Formula, Space group, Theory, Result
Nd2Zn5Sn, Cmcm, r2SCAN meta-GGA, superconducting gap with the 4f electrons treated as nonmagnetic 0.044 meV; London penetration depth λ_L without 4f magnetic moments 78 nm; ξ (no 4f moments) 1400 nm; γ (with electron-phonon mass enhancement) 11 mJ/(K² mol of formula units); spin-summed Fermi-level DOS 0.40 per eV per atom; ħω_p 3.0 eV
Ge4 Ni4 Pr3, "Immm, #71", r2SCAN meta-GGA, superconducting gap with the 4f electrons treated as nonmagnetic 0.22 meV; superconducting gap spread without 4f moments 62 %; London penetration depth λ_L without 4f magnetic moments 70 nm; ξ (no 4f moments) 220 nm; γ (with electron-phonon mass enhancement) 27 mJ/(K² mol of formula units); spin-summed Fermi-level DOS 0.67 per eV per atom
Er4 Sb3, "I-43d, #220", r2SCAN meta-GGA, superconducting gap with the 4f electrons treated as nonmagnetic 0.18 meV; superconducting gap spread without 4f moments 34 %; London penetration depth λ_L without 4f magnetic moments 100 nm; ξ (no 4f moments) 190 nm; γ (with electron-phonon mass enhancement) 24 mJ/(K² mol of formula units); spin-summed Fermi-level DOS 0.93 per eV per atom
NdPtAl, Pnma, r2SCAN meta-GGA, superconducting gap with the 4f electrons treated as nonmagnetic 0.23 meV; superconducting gap spread without 4f moments 28 %; London penetration depth λ_L without 4f magnetic moments 76 nm; ξ (no 4f moments) 220 nm; γ (with electron-phonon mass enhancement) 7.0 mJ/(K² mol of formula units); spin-summed Fermi-level DOS 0.62 per eV per atom
Heusler TmPd2In, -, r2SCAN meta-GGA, superconducting gap with the 4f electrons treated as nonmagnetic 0.10 meV; London penetration depth λ_L without 4f magnetic moments 39 nm; ξ (no 4f moments) 1100 nm; γ (with electron-phonon mass enhancement) 6.4 mJ/(K² mol of formula units); spin-summed Fermi-level DOS 0.45 per eV per atom; ħω_p 6.2 eV
Ge2 Ir2 Sm1, "P4/nmm, #129", r2SCAN meta-GGA, superconducting gap with the 4f electrons treated as nonmagnetic 0.43 meV; superconducting gap spread without 4f moments 38 %; London penetration depth λ_L without 4f magnetic moments 64 nm; ξ (no 4f moments) 140 nm; γ (with electron-phonon mass enhancement) 9.7 mJ/(K² mol of formula units); spin-summed Fermi-level DOS 0.48 per eV per atom
Ge1 Pr1 Ru1, "P4/nmm, #129", r2SCAN meta-GGA, superconducting gap with the 4f electrons treated as nonmagnetic 0.15 meV; superconducting gap spread without 4f moments 41 %; London penetration depth λ_L without 4f magnetic moments 74 nm; ξ (no 4f moments) 330 nm; γ (with electron-phonon mass enhancement) 7.8 mJ/(K² mol of formula units); spin-summed Fermi-level DOS 0.73 per eV per atom
Cd3 Tb1, "P6_3/mmc, #194", r2SCAN meta-GGA, superconducting gap with the 4f electrons treated as nonmagnetic 0.030 meV; London penetration depth λ_L without 4f magnetic moments 54 nm; ξ (no 4f moments) 2900 nm; γ (with electron-phonon mass enhancement) 6.3 mJ/(K² mol of formula units); spin-summed Fermi-level DOS 0.47 per eV per atom; ħω_p 4.3 eV
SmPdIn, P-62m, r2SCAN meta-GGA, superconducting gap with the 4f electrons treated as nonmagnetic 1.4 meV; superconducting gap spread without 4f moments 40 %; London penetration depth λ_L without 4f magnetic moments 81 nm; ξ (no 4f moments) 21 nm; γ (with electron-phonon mass enhancement) 19 mJ/(K² mol of formula units); spin-summed Fermi-level DOS 1.29 per eV per atom